Relaxed structures from a DFT study of Al on Zn's site next to N on Se's site in ZnSe (F-43m)

They can include metastable forms, forms that only their symmetry keeps from distorting, and reference structures, such as a clean host or a free molecule. Many lattices were held, and may come from another functional. Learned potentials proposed many of the starting structures, and made any amorphous part.

A supercell with the defect (1 Al, 1 N, 107 Se and 107 Zn atoms), relaxed in r2SCAN:
216
Lattice="0 16.9995 0 -16.9995 0 0 0 0 16.9995" pbc="T T T"
Zn -16.964 0.021 0.021
Zn -8.507 2.826 0.008
Zn -2.827 2.833 0.005
Zn -16.995 5.659 0.004
Zn -11.339 5.659 0.009
Zn -5.667 5.666 0.006
Zn -14.171 8.504 0.007
Zn -8.5 8.5 0.008
Zn -2.827 8.503 0.005
Zn -11.331 11.338 0.005
Zn -5.664 11.338 0.005
Zn -0.007 11.382 0.049
Zn -14.142 14.2 0.024
Zn -8.508 14.172 0.004
Zn -2.785 14.159 0.048
Zn -5.663 16.995 0.008
Zn -14.175 2.786 0.051
Zn -11.382 16.993 0.051
Se -9.927 1.41 1.425
Se -4.233 1.404 1.422
Se -12.756 4.239 1.425
Se -7.081 4.245 1.422
Se -1.412 4.244 1.421
Se -15.581 7.081 1.419
Se -9.921 7.085 1.422
Se -4.244 7.085 1.423
Se -12.762 9.933 1.422
Se -7.081 9.922 1.422
Se -1.404 9.925 1.429
Se -9.922 12.754 1.421
Se -4.242 12.762 1.429
Se -7.085 15.584 1.419
Se -15.559 1.347 1.497
Se -15.609 12.858 1.525
Se -12.82 15.607 1.497
Se -1.308 15.556 1.525
Zn -5.655 2.825 2.839
Zn -0.001 2.81 2.831
Zn -14.172 5.656 2.843
Zn -8.516 5.651 2.841
Zn -2.829 5.657 2.839
Zn -16.988 8.493 2.843
Zn -11.34 8.509 2.837
Zn -5.651 8.516 2.841
Zn -8.508 11.336 2.837
Zn -2.785 11.382 2.825
Zn -11.357 14.165 2.831
Zn -5.673 14.177 2.847
Zn -8.51 16.994 2.841
Zn -2.81 0.024 2.868
Zn -11.404 2.761 2.851
Zn -14.142 11.356 2.87
Al -16.748 14.418 3.084
Zn -14.47 16.697 3.083
Se -12.857 1.31 4.219
Se -7.083 1.414 4.249
Se -9.951 4.215 4.238
Se -12.752 7.083 4.249
Se -7.082 7.085 4.248
Se -4.211 9.955 4.243
Se -1.307 12.859 4.222
N -15.681 15.485 4.152
Se -1.335 1.347 4.274
Se -15.583 4.238 4.25
Se -4.224 4.224 4.257
Se -1.414 7.082 4.251
Se -15.582 9.923 4.25
Se -9.942 9.942 4.256
Se -12.819 12.831 4.273
Se -7.085 12.752 4.251
Se -9.928 15.583 4.25
Se -4.242 15.584 4.251
Zn -14.468 14.415 5.363
Zn -16.75 16.696 5.365
Zn -5.667 0 5.667
Zn -14.172 2.785 5.663
Zn -8.512 2.826 5.661
Zn -2.782 2.785 5.66
Zn -16.991 5.657 5.662
Zn -11.34 5.652 5.663
Zn -5.658 5.655 5.661
Zn -14.167 8.499 5.667
Zn -8.512 8.509 5.661
Zn -2.825 8.504 5.663
Zn -5.661 11.341 5.662
Zn -16.964 11.356 5.69
Zn -11.381 11.384 5.656
Zn -8.508 14.175 5.661
Zn -2.809 14.203 5.69
Zn -11.383 16.996 5.663
Se -15.615 1.31 6.976
Se -15.558 12.831 7.013
Se -12.856 15.551 6.976
Se -1.335 15.608 7.013
Se -9.933 1.405 7.071
Se -4.24 1.41 7.077
Se -12.761 4.233 7.071
Se -7.085 4.244 7.077
Se -1.408 4.239 7.077
Se -15.583 7.083 7.081
Se -9.922 7.081 7.076
Se -4.245 7.084 7.078
Se -12.755 9.926 7.076
Se -7.082 9.922 7.077
Se -1.41 9.933 7.069
Se -9.927 12.758 7.076
Se -4.233 12.757 7.069
Se -7.083 15.582 7.081
Zn -16.982 2.761 8.429
Zn -14.173 11.383 8.448
Zn -11.404 14.182 8.429
Zn -11.34 2.826 8.494
Zn -5.663 2.826 8.494
Zn -14.171 5.652 8.492
Zn -8.503 5.665 8.493
Zn -2.824 5.659 8.494
Zn -16.995 8.51 8.492
Zn -11.338 8.503 8.493
Zn -5.668 8.501 8.493
Zn -8.507 11.341 8.493
Zn -2.827 11.338 8.5
Zn -5.656 14.172 8.492
Zn -0.001 14.165 8.475
Zn -14.171 16.996 8.45
Zn -8.515 16.995 8.492
Zn -2.782 16.992 8.453
Se -12.762 1.405 9.899
Se -7.085 1.41 9.911
Se -1.408 1.411 9.906
Se -15.594 4.215 9.881
Se -9.92 4.247 9.913
Se -4.247 4.247 9.913
Se -12.756 7.081 9.91
Se -7.083 7.083 9.914
Se -1.411 7.085 9.911
Se -15.575 9.942 9.89
Se -9.919 9.919 9.913
Se -4.248 9.919 9.914
Se -12.756 12.758 9.905
Se -7.081 12.755 9.91
Se -1.412 12.755 9.91
Se -15.582 15.583 9.905
Se -9.951 15.571 9.881
Se -4.224 15.59 9.89
Zn -14.169 2.827 11.318
Zn -8.502 2.826 11.33
Zn -2.825 2.828 11.327
Zn -16.991 5.651 11.318
Zn -11.341 5.663 11.33
Zn -5.663 5.662 11.331
Zn -14.172 8.506 11.321
Zn -8.502 8.502 11.329
Zn -2.826 8.5 11.332
Zn -16.996 11.337 11.324
Zn -11.341 11.343 11.326
Zn -5.666 11.342 11.333
Zn -14.17 14.175 11.323
Zn -8.512 14.175 11.317
Zn -2.831 14.169 11.325
Zn -16.991 16.995 11.323
Zn -11.34 16.996 11.319
Zn -5.657 16.993 11.321
Se -15.583 1.415 12.749
Se -9.922 1.411 12.748
Se -4.245 1.411 12.75
Se -12.756 4.244 12.747
Se -7.083 4.247 12.749
Se -9.919 7.083 12.749
Se -12.755 9.921 12.75
Se -7.082 9.919 12.75
Se -15.582 12.753 12.747
Se -12.752 15.583 12.749
Se -1.414 15.584 12.747
Se -1.411 4.245 12.751
Se -15.584 7.084 12.751
Se -4.247 7.084 12.75
Se -1.411 9.922 12.752
Se -9.921 12.756 12.751
Se -4.244 12.756 12.752
Se -7.081 15.582 12.751
Zn -14.167 0 14.167
Zn -16.996 2.826 14.176
Zn -11.342 2.827 14.169
Zn -5.664 2.828 14.165
Zn -14.172 5.652 14.175
Zn -8.502 5.664 14.169
Zn -2.827 5.663 14.165
Zn -16.992 8.515 14.181
Zn -11.338 8.5 14.168
Zn -5.665 8.502 14.17
Zn -14.169 11.343 14.17
Zn -8.5 11.34 14.168
Zn -2.828 11.341 14.169
Zn -16.99 14.177 14.159
Zn -11.343 14.171 14.176
Zn -5.65 14.174 14.182
Zn -8.511 16.993 14.176
Zn -2.825 16.997 14.171
Se -12.756 1.411 15.592
Se -7.082 1.411 15.587
Se -1.41 1.404 15.599
Se -15.576 4.224 15.608
Se -9.919 4.247 15.585
Se -4.247 4.248 15.585
Se -12.755 7.083 15.587
Se -7.083 7.084 15.586
Se -1.411 7.085 15.587
Se -9.918 9.919 15.585
Se -4.245 9.922 15.587
Se -15.59 9.955 15.621
Se -12.762 12.756 15.599
Se -7.081 12.756 15.588
Se -1.404 12.762 15.591
Se -15.582 15.583 15.589
Se -9.942 15.59 15.608
Se -4.211 15.576 15.621
